Within hybrid DFT (HSE06), gallium-site gold in monoclinic gallium sesquioxide (charge +1, spin 1/2, on the Ga site with 6 O at a mean 2.00 Å, about C1 symmetry, nucleus: O with 2 Ga at 1.87 to 2.00 Å and 1 Au at 2.00 Å, 2.0 Å from the atom with the most spin) is found to have an a_iso(¹⁷O) of -12.6 MHz, an electron–nuclear dipolar coupling constant T for ¹⁷O (A∥ = A_iso + 2T) of -6.12 MHz, a net spin within the atom's Voronoi cell of 0.032 electrons, a s-projected spin magnetization within the atom's PAW sphere of 0.002 electrons and a p-projected spin magnetization within the atom's PAW sphere of 0.028 electrons.
Within DFT (PBEsol), the band of the Hf-F stretch of F bonded to Hf and Mo (mixed with the symmetric Mo-F stretch of F bonded to Hf and Mo; the highest in wavenumber of 3 such; one mode per cell) at the reacting site after the step MoF6 → MoF5* + F* on bare (-111) surface of monoclinic HfO2 (1.3 nm² cell) (remark: other bonds also changed, which the equation doesn't show; the product may have lower forms) is found to have an average length of the bonds undergoing the stretching vibration of 2.109 Å.
A surface Si atom (bonded to 4 O, and to N of the adsorbate; 1.4 Å below the adsorbate-free surface's top heavy atom) beside intact adsorbed Sn(NMe2)4 on dried non-crystalline SiO2 with strained, surface-exposed Si and free OH at an areal density of 1.4 nm⁻² (coverage 0.69 per nm²) was studied in r2SCAN ΔSCF on r2SCAN+rVV10 geometries (remark: its lab check passed, but had no case like this; one small patch, and a learned potential made the glass; the surface is metastable, as it has a lower form), where its Si 2p3/2 core-level binding energy (CLBE, from the surface's pre-adsorption vacuum level, aligned to one measured peak) equals 109.03 eV, its Si 2p3/2 chemical shift referenced to the substrate's own Si 2p3/2 line equals 0.22 eV, its ΔBE_initial(Si 2p3/2) vs. substrate peak equals 0.70 eV and its ΔBE_final(Si 2p3/2) vs. substrate peak equals -0.48 eV.
Within r2SCAN-D4/SMD//B3LYP-D4, acid-assisted Si–H hydrolysis of SiH3-H in water (acid: H3O⁺) (3 further explicit waters, etchant at 1 mol/L, direct path with no adduct) (remark: this method missed its lab check; the change with temperature is unreliable; probably too high, as the hydronium must stay beside the bond) is found to have a base-10 logarithm of the per-bond Eyring rate in s⁻¹ at 80 °C and an etchant concentration of 1 mol L⁻¹ of -5.8 and a base-10 logarithm of the per-bond Eyring rate in s⁻¹ at 160 °C and an etchant concentration of 1 mol L⁻¹ of -3.8.
An O atom (neighbours Ga at 1.82 Å (which has 4 O), Zn at 1.90 Å (3 O), Zn at 1.95 Å (4 O); 3.13 Å from the defect) at an O vacancy (charge 0; the missing O was bonded to 3 Zn; nearest metals Zn at 1.6 Å, Zn at 1.7 Å, Zn at 2.1 Å, Zn at 3.0 Å and Zn at 3.0 Å) in amorphous oxide with a metal composition of In:Ga:Zn = 1:1:4 was studied in r2SCAN ΔSCF (remark: not checked against measurements; a learned potential made the glass), where its EB(O 1s) − ⟨EB(O 1s, defect-free film)⟩ equals -0.15 eV.
Within r2SCAN with half a core hole, an O atom (neighbours Ga at 1.99 Å (which has 5 O), In at 2.09 Å (4 O), In at 2.15 Å (5 O), In at 2.65 Å (6 O)) in amorphous indium-gallium oxide (2:1 In:Ga) (defect-free, quenched sample 4, rearranged to a lower form, 1 eV broadening, energy scale calibrated to ZnO's measured peak) (remark: such values missed their lab check; a learned potential made the glass) is found to have an oxygen K-edge XAS onset (0.25 Mb cross-section threshold) of 530.75 eV, a centre of gravity of the oxygen K-edge X-ray absorption spectrum over 528–548 eV of 538.48 eV, a photon energy of the 1st of 3 absorption maxima at the oxygen K edge of 532.4 eV, an energy of the 2nd of 3 peaks in the O K-edge XANES of 534.9 eV and a hν at O K-edge XAS peak 3 of 3 of 540.1 eV.
a parallel bilayer of H-WTe2 on PtS2 in AbC AbA stacking (sites lettered from the bottom, anions in capitals, strained to a common lattice) was studied in rev-vdW-DF2 (remark: not checked against measurements), where its ΔV (top vacuum − bottom vacuum) equals 438.1 mV, its ω_shear (rigid layers) equals 16.2 cm-1 and its rigid-layer breathing mode frequency equals 23.2 cm-1.
The etch step *Al + *OH + HF(g) → *Al-F + H2O(g) (HF turning OH into H2O) on hydroxylated α-Al2O3(1-102) with 4.1 terminal and 4.1 bridging OH per nm² (1.22 nm² cell) was studied in rev-vdW-DF2//r2SCAN+rVV10 (remark: not checked against measurements), where its E_rxn (non-interacting products minus non-interacting reactants) equals -0.21 eV, its reaction energy ΔE at the most favourable site found (isolated reactants to isolated products) equals -0.51 eV and its reaction energy ΔEr (free reactants to adsorbed products, desorption excluded) equals -1.86 eV.
The etch step (*N)2(*NH)SiCl + HF(g) + NH3(g) → (*N)2SiClF + *NH2 + NH3(g) (HF breaking the Si-N back bond (to *NH), with NH3 as the proton's relay) on Cl/NH-terminated β-Si3N4(0001) (6.0 Cl/nm², 6.0 NH/nm²) (1.50 nm² cell) was studied in r2SCAN+rVV10 (remark: one edge is a state of the slab's back), where its HOMO level of the slab before the etch step (E_vac = 0) equals -6.42 eV and its slab conduction band minimum (CBM) including surface states, relative to vacuum, before reaction equals -1.85 eV.
The reaction GeCl2(g) + H* → GeHCl2* (insertion in a surface bond) at a surface Si atom on H-covered Si(111) (1.15 nm² cell) was studied in transition-state theory on RPBE//r2SCAN+rVV10 (remark: not checked against measurements), where its lg(r/s⁻¹) per free surface site, gas → TS, 1 Torr, 400 °C equals -9.5, its lg(r/s⁻¹) per free surface site, gas → TS, 1 Torr, 600 °C equals -7.0, its lg(r/s⁻¹) per free surface site, gas → TS, 1 Torr, 800 °C equals -5.4 and its lg(r/s⁻¹) per free surface site, gas → TS, 1 Torr, 1000 °C equals -4.2.
Within r2SCAN with semicore states, a Zn atom (bonded to 5 O at 2.02 to 2.13 Å) in amorphous oxide with a metal composition of In:Ga:Zn = 5:1:6 (defect-free, quenched sample 7) (remark: such values missed their lab check; a learned potential made the glass) is found to have a ⁶⁷Zn quadrupolar coupling constant C_Q of 24.5 MHz.
Within hybrid DFT (HSE06), interstitial oxygen neighboring interstitial oxygen in cubic yttrium sesquioxide (charge +1, spin 1/2, about C1 symmetry, nucleus: O with 4 Y at 2.21 to 2.33 Å, 2.88 Å from the atom with the most spin) is found to have a ¹⁷O principal hyperfine coupling constant (smallest in magnitude) of -0.01 MHz, a ¹⁷O HFC principal value Aii (second largest in magnitude) of -0.03 MHz, a ¹⁷O HFC principal value Aii (greatest in magnitude) of -10.5 MHz and a core contribution to the ¹⁷O Fermi contact term of 2.79 MHz.
An O atom (neighbours Ga at 1.99 Å (which has 4 O), Zn at 2.09 Å (4 O), In at 2.17 Å (5 O), Ga at 2.24 Å (6 O), In at 2.58 Å (5 O); 2.97 Å from the defect) at an O vacancy holding one H (charge 0; as H on metal; the missing O was bonded to 1 In, 1 Ga and 1 Zn; nearest metals In at 1.9 Å, Ga at 1.9 Å, Zn at 2.3 Å, Ga at 3.5 Å and Ga at 3.7 Å) in amorphous In-Ga-Zn oxide (In:Ga:Zn = 1:4:1) was studied in HSE06 on r2SCAN geometries (remark: not checked against measurements; a learned potential made the glass; it may ionize in a larger cell; this form is never the stable one in HSE06), where its ¹⁷O Fermi contact term equals -150 MHz, its ¹⁷O hyperfine principal value (smallest in magnitude) equals -137 MHz, its intermediate-magnitude principal component of the oxygen-17 hyperfine interaction equals -139 MHz and its largest-magnitude principal component of the oxygen-17 hyperfine interaction equals -174 MHz.
Aluminum-site phosphorus in ordered Ga0.5Al0.5Sb [P-4m2, #115] (an ordered alloy) was studied in r2SCAN+rVV10 with HSE06 band edges, where its most positive thermodynamically stable charge state equals 2 e and its lowest stable defect charge state equals 0.00 e.
A Hf atom (bonded to O and 11 C, and to O of the surface) of intact adsorbed Hf(MeCp)2Me(OMe) on O-precovered Ru(0001) (0.25 ML, hcp sites, 2×2) (coverage 0.57 per nm²) was studied in r2SCAN ΔSCF on r2SCAN+rVV10 geometries (remark: its lab check passed, but had no case like this; its calibration, in a metal, may not carry over; at best metastable, as a reacted form is lower; less sure for a transition metal in a compound), where its Hf 4f7/2 BE (vs. EF, one-point calibration to experiment) equals 15.89 eV.
Within rev-vdW-DF2, the reaction Al(Me-amd)(C2H5)2* → Al(Me-amd)(C2H5)* + C2H5* on Al/Ru-terminated RuAl(110) (Me-amd: N,N'-dimethylacetamidinate) (remark: this method missed its lab check) is found to have an activation energy (Ea) relative to the adsorbed reactant state of 0.37 eV and a saddle-point energy with respect to the gaseous reactant of -2.01 eV.